Computed values

1. trigonal MnNi3Al2 (#164): r2SCAN meta-GGA density of electronic states at ε_F 0.53 per eV per atom